First-principles data

Formula	Space group	Case	Method	Remark	Result
MnNi₅RhTa	Pmmm	-	GGA-PBEsol	-	volume 11.8 Å³ per atom
IrNb₃Pt₂	P4/mmm	(101) facet, thickness t = 10.9 Å	r2SCAN+SOC	-	density of states within about 0.2 eV of the Fermi level 0.860 states/eV per atom
S₂SeZn₃	I4̄m2	-	LDA	-	computed widest gap near the Fermi level 1.416 eV; computed gap between filled and empty levels 1.416 eV
Co₅FePd₂	P3m1	(112̄0) facet, thickness t = 5.1 Å	GGA-PBEsol	-	surface energy 2.32 J/m²
PdY₃Zn₂	P4/mmm	(110) facet, thickness t = 7.5 Å	r²SCAN	-	work function 3.41 eV
NbS₃Te₃W₂	Cm	As substitutional on S (site 2 of 3), 1/9 substitution	r2SCAN+rVV10	-	substitution energy 1.80 eV
BaSiGe	P2/c	-	r²SCAN	-	lattice constant a 5.382 Å; lattice constant b 8.305 Å; lattice constant c 7.173 Å; density 4.931 g/cm³; mean distance to the nearest neighbour 2.755 Å; β of the conventional cell 90.12 °
Al₂In₆P₇Sb	R3m	Ru substitutional on In (site 2 of 6), 1/18 substitution	GGA-PBEsol	-	computed gap between filled and empty levels 0.000 eV
Au₂CuZn₄	R3̄m	-	HISS	doubtful	density of states within about 0.4 eV of the Fermi level 0.207 states/eV per atom
zircon LuO₄V	-	Ga substitutional on vanadium, 1/6 substitution	MS0	-	net spin moment of the cell 2 μB; largest spin moment on one atom 0.369 μB
BaCaMg	C2/m	-	GGA-PBEsol	-	density of states within about 0.4 eV of the Fermi level 1.241 states/eV per atom
GdBi	Fm-3m	-	GGA-PBEsol	-	largest spin moment on one atom 6.777 μB
Zr10Si7	P-31m	neutral C interstitial, 34-atom cell, Si-rich	r²SCAN	-	formation energy -0.94 eV
N₅Sc₈	R3̄m	neutral Sc monovacancy (site 1 of 4), supercell size: 52 atoms, chemical potential limit: Sc-rich	GGA-PBEsol	-	formation energy 3.79 eV
Cu₂PdY₃	P4/mmm	(110) facet, thickness t = 7.3 Å	r²SCAN	-	mean distance to the nearest neighbour 2.917 Å; distance between the film's outermost nuclei 4.949 Å; shortest distance between two atoms 2.821 Å
Au₃Cu₂	C2/m	(001) facet, thickness t = 13.4 Å	GGA-PBEsol	-	density of states within about 0.2 eV of the Fermi level 0.315 states/eV per atom